DFT results

1. intermetallic SrAl4, (100)-oriented film, approximately 9 Å thick, with La on the outermost Sr sites: PBEsol (remark: doubtful) density of states within about 0.2 eV of the Fermi level 0.406 states/eV per atom
2. Pt2Ga3, (0001) film, about 10 Å thick: WC density of states within about 0.2 eV of the Fermi level 0.192 states/eV per atom
3. Ni4GeSi (Pmn21), (100) surface, 5.6 Å film: PBEsol density of states within about 0.2 eV of the Fermi level 0.636 states/eV per atom
4. Heusler TiRu2Al (Fm-3m), (110) surface, 4.3 Å film: PBEsol density of states within about 0.2 eV of the Fermi level 1.127 states/eV per atom
5. lead germanide (PbGe) (No. 166), (11-20)-oriented surface, film thickness 5.1 Å: PBE (remark: doubtful) density of states within about 0.2 eV of the Fermi level 0.460 states/eV per atom
6. WC-type MoN (P-6m2): r2SCAN density of states within about 0.2 eV of the Fermi level 0.541 states/eV per atom, mean Fermi velocity 6.360 10⁵ m/s
7. MnNiAl2 (P4/mmm), (110) surface, 5.9 Å film: PBE density of states within about 0.2 eV of the Fermi level 0.794 states/eV per atom, spin polarisation near the Fermi level -18.11 %, largest spin moment on one atom 3.091 μB
8. Pt2Mo-type VNi2 (010), film thickness 8.9 Å: r2SCAN density of states within about 0.2 eV of the Fermi level 1.242 states/eV per atom
9. intermetallic CoPd (11-20) (No. 166), film thickness 5.3 Å: PBEsol density of states within about 0.2 eV of the Fermi level 1.229 states/eV per atom, largest spin moment on one atom 2.067 μB
10. NbWSe3S (Cm), sheet, 1 layer: PBE+D3(BJ) density of states within about 0.2 eV of the Fermi level 0.669 states/eV per atom
11. NbPSe (001) (No. 71), film thickness 12.4 Å: PBE density of states within about 0.2 eV of the Fermi level 0.393 states/eV per atom
12. B2 FeRh (Pm-3m), (110) surface, 12.6 Å film: PBEsol (remark: doubtful) density of states within about 0.2 eV of the Fermi level 0.933 states/eV per atom